First-principles data

At the r2SCAN+DMFT at 600 K level, hexagonal CoMoN$_2$ (space group P6$_3$/mmc, #194) (double counting: following, bands: r2scan, kelvin: 600) (remark: with mostly assumed scattering) shows a paramagnetic PF (DMFT, 600 K) of 0.0 μW/(cm K²) and a paramagnetic DMFT electronic thermal conductivity at 600 K of 10.1 W/mK. According to r2SCAN+DMFT at 600 K with a fixed double counting, monoclinic HfCr$_6$Ge$_5$As (space group Pm, #6) (double counting: fixed, bands: r2scan, kelvin: 600) (remark: with mostly assumed scattering) has a paramagnetic PF (DMFT, 600 K) of 0.0 μW/(cm K²). According to r2SCAN+DMFT at 600 K with J = 1.1 eV and a fixed double counting, cubic VMnCoGa (space group F$\bar{4}$3m, #216) (j: 1.1, double counting: fixed, bands: r2scan, kelvin: 600) (remark: with mostly assumed scattering) has a paramagnetic PF (DMFT, 600 K) of 0.4 μW/(cm K²) and a paramagnetic DMFT electronic thermal conductivity at 600 K of 6.4 W/mK. At the r2SCAN+DMFT at 600 K with a fixed double counting level, tetragonal Ta$_9$Fe$_{21}$Al$_{10}$ (space group P4/mmm, #123) (remark: sensitive to the assumed scattering) shows a paramagnetic PF (DMFT, 600 K) of 2.8 μW/(cm K²). According to r2SCAN+DMFT at 600 K, rhombohedral Ba$_4$ScCrW$_2$O$_{12}$ (space group R$\bar{3}$m, #166) (double counting: following, bands: r2scan, kelvin: 600) (remark: with mostly assumed scattering) has a paramagnetic PF (DMFT, 600 K) of 2.6 μW/(cm K²) and a paramagnetic DMFT electronic thermal conductivity at 600 K of 4.7 W/mK. At the r2SCAN+DMFT at 600 K level, rhombohedral Ni$_4$InO$_8$ (space group R$\bar{3}$m, #166) (double counting: following, bands: r2scan, kelvin: 600) (remark: with mostly assumed scattering) shows a paramagnetic PF (DMFT, 600 K) of 5.3 μW/(cm K²) and a paramagnetic DMFT electronic thermal conductivity at 600 K of 2.6 W/mK. According to r2SCAN+DMFT at 600 K with a fixed double counting, tetragonal Sc$_2$FeC$_2$ (space group I4/mmm, #139) (double counting: fixed, bands: r2scan, kelvin: 600) (remark: with mostly assumed scattering) has a paramagnetic PF (DMFT, 600 K) of 0.2 μW/(cm K²) and a paramagnetic DMFT electronic thermal conductivity at 600 K of 14.1 W/mK. According to r2SCAN+DMFT at 600 K, SnVO2 (space group R-3m) (remark: with mostly assumed scattering, and sensitive to the k-mesh) has a paramagnetic PF (DMFT, 600 K) of 0.1 μW/(cm K²). According to r2SCAN+DMFT at 600 K with a fixed double counting, cubic HoCoSb (space group F$\bar{4}$3m, #216) (double counting: fixed, bands: r2scan, kelvin: 600) (remark: with mostly assumed scattering) has a paramagnetic PF (DMFT, 600 K) of 1.1 μW/(cm K²). According to r2SCAN+DMFT at 600 K with a fixed double counting, cubic TiTa$_6$MnFe$_8$Sb$_8$ (space group F$\bar{4}$3m, #216) (double counting: fixed, bands: r2scan, kelvin: 600) (remark: with mostly assumed scattering) has a paramagnetic PF (DMFT, 600 K) of 23.5 μW/(cm K²) and a paramagnetic DMFT electronic thermal conductivity at 600 K of 2.0 W/mK.